Computed values

r²SCAN gives B2 AuZn (211) a work function of 4.49 eV.
r²SCAN predicts that RbBaBi2O6 (space group Fm-3m) has an energy of formation of -1.64 eV/atom.